{"formula": "LaNNi", "sg": "P4₂/mmc", "xc": "DFT-r2SCAN", "a [Å]": 3.690, "c lattice constant [Å]": 7.247, "crystallographic density Dx [g/cm³]": 7.122, "mean NN distance [Å]": 2.092}